[r²SCAN] CaLaCu2O4 (I4/mmm): bulk modulus = 142 GPa
[r²SCAN] Sr4GeSiB4O14 (P-4): total magnetic moment per atom = 0.0 μB/atom
[r²SCAN] NaAg3Zn2Si2Se8 (P-4): mean atomic volume = 24 Å^3/atom
[r²SCAN] ScHf4MoTc2O (P4/mmm): total magnetic moment per atom = 0.0 μB/atom
[a fit to the RPA's screening (on r²SCAN's bands)] Na2LaSbS4 (C2): screening parameter = 1.20 Å⁻¹
[BSE on r²SCAN] oxygen difluoride (OF2) (Aea2): F K-edge XLD = 4.61 Mb, energy of the first F K-edge peak below the conduction band minimum (BSE) = 8.6 eV
[HSE06+D3] ordered In0.75Ga0.25Sb (I-42m): calculated energy band gap = 0.7 eV
[PBEsol] BeAl2Se4 (Fd-3m), (111) surface: E_surf = 0.4 J m-2
[r²SCAN] Sc2Os3Ge (R-3m): mean atomic volume = 17 Å^3/atom
[r²SCAN] HfZr5Ni3 (Fmmm): crystal density = 8.23 g cm⁻³, formation energy ΔEcp relative to the most competing phases = 9 meV per atom, E_coh per atom = 5.72 eV per atom, DOS at the Fermi level = 0.87 per eV per atom
[r²SCAN+rVV10] MgSn4Te5 (I4/m), (310) surface: E_surf = 0.3 J m-2
[r²SCAN+rVV10] bismuth monotelluride (BiTe) (Fm-3m), (100) surface: E_surf = 0.2 J m-2
[rev-vdW-DF2] AlSi8S (P-3m1): ΔEf = -0.2 eV per atom
[r²SCAN] LuCu6Ta7O22 (C2): rigidity modulus = 68 GPa, modulus of elasticity in tension = 183 GPa
[Boltzmann equation in PET-MAD, on a structure that the potential relaxed and DFT didn't] Ba3BN3 (P212121), temperature: 300: mean relative phonon linewidth at 300 K (BTE, machine-learning potential) = 13.40 %
[r²SCAN] La7Y2BiP6S2 (R-3): total magnetic moment per atom = 0.0 μB/atom
[r²SCAN] Fe2CoRu (Fm-3m): total magnetic moment per atom = 2.2 μB/atom
[HSE06] RbNbSe2 (P63/mmc): calculated energy band gap = 1.2 eV
[r²SCAN] CuAl2 (Immm): ratio of the two largest principal plasma energies (smaller/larger) = 0.93, fraction of incident solar radiation absorbed by a flat surface = 17 %, T_vis (daylight, 10 nm thick film) = 21 %, localized surface plasmon resonance quality factor −ε1/ε2 at 633 nm = 1.51, reflectance at 633 nm = 80 %, reflectivity difference ΔR between polarisations at λ = 633 nm = 9 points
[r²SCAN+U] Zn2NiO4 (Imma): total magnetic moment per atom = 0.0 μB/atom
[r²SCAN, from the optical spectrum] Cs9AuO (Cmmm), wavelength: 633, thickness: 10: Drude plasma frequency = 1.67 eV
[HSE06] LuYGaSbO7 (P4122): calculated energy band gap = 4.2 eV
[HSE06] Ti4TeO11 (P-1): total magnetic moment per atom = 0.0 μB/atom
[r²SCAN] CaHf2N3 (C2/m), (131) surface: E_surf = 1.3 J m-2
[r²SCAN+U] ZnMn3O4 (I-42m): total magnetic moment per atom = 0.0 μB/atom
[r²SCAN] FeCo3Be4 (Im-3m): ΔEf = -0.1 eV per atom
[r²SCAN] brannerite-type magnesium metavanadate: ΔEf = -2.7 eV per atom; vs measured: formation enthalpy = -526.19 kcal/mol (298 K)
[r²SCAN+rVV10] NaLi2Al3(N3)3N3 (Pmn21): mean atomic volume = 11 Å^3/atom
[HSE06 with spin-orbit coupling where it matters, over all directions] ZnGa2SnP4 (I-42m): average electron effective mass = 0.58 m_0
[r²SCAN] NdAg2Zn2(AsO4)3 (I41/acd): mean atomic volume = 12 Å^3/atom
[r²SCAN+rVV10] Y4CoSc3W4O24 (P1), (1-10) surface: E_surf = 1.5 J m-2
[r²SCAN+rVV10] CaPdO2 (P4/mmm): bulk modulus = 138 GPa